Calculated properties

| Compound | Case | Theory | Remark | Result |
|---|---|---|---|---|
| CH3C(C)CCH2* dissociation into CH3CC* and CH2C* on Ru(0001) | - | harmonic transition-state theory on r2SCAN+rVV10//rev-vdW-DF2 | the same calculation in rev-vdW-DF2 missed its lab check on barriers | log10 of the forward rate constant in s⁻¹ (200 °C) 4.1; log10 of the forward rate constant in s⁻¹ (300 °C) 5.7; log10 of the forward rate constant in s⁻¹ (400 °C) 6.9; log10 of the backward rate constant in s⁻¹ (300 °C, per site at unit coverages) 2.2 |
| CH2NH* → CH2N* + H* on Mo(321) | - | harmonic transition-state theory on optB88-vdW//rev-vdW-DF2 | the same calculation in rev-vdW-DF2 missed its lab check on barriers | log10 of the forward rate constant in s⁻¹ (200 °C) 4.4; log10 of the forward rate constant in s⁻¹ (300 °C) 5.9; log10 of the forward rate constant in s⁻¹ (400 °C) 7.0; log10 of the backward rate constant in s⁻¹ (300 °C, per site at unit coverages) -2.4; log10 of the reaction probability per collision from the gas (300 °C) 0.0 |
| reaction Rh(cod)(Cp)* → Rh(cyclo[CCHCHCHCH])(cod)* + H* on Rh(111) precovered with 1.3 (Cp) per nm² | 1.57 nm² cell, cod: 1,5-cyclooctadiene | harmonic transition-state theory on RPBE//rev-vdW-DF2 | may be too fast, as any rise to the separated fragments isn't counted; the reactant is unbound in this method, so this means little | log10 of the forward rate constant in s⁻¹ (200 °C) 10.1; log10 of the forward rate constant in s⁻¹ (300 °C) 10.5; log10 of the forward rate constant in s⁻¹ (400 °C) 10.9 |
| reaction AlH3(N(CH3)3)* → AlH3* + N(CH3)3* on Ir(111) precovered with 11.6 Al per nm² | 1.03 nm² of surface per periodic cell | harmonic transition-state theory on optB88-vdW//rev-vdW-DF2 | the same calculation in rev-vdW-DF2 missed its lab check on clean surfaces' barriers; the surface itself rearranges; an adsorbed state may be short-lived; the barrier may be too high, as the path starts above the reactants' lowest state; the saddle has no imaginary mode on a rigid slab; the search may have missed a lower arrangement of the layer; may be too fast, as any rise to the separated fragments isn't counted | log10 of the forward rate constant in s⁻¹ (200 °C) 7.8; log10 of the forward rate constant in s⁻¹ (300 °C) 8.6; log10 of the forward rate constant in s⁻¹ (400 °C) 9.2 |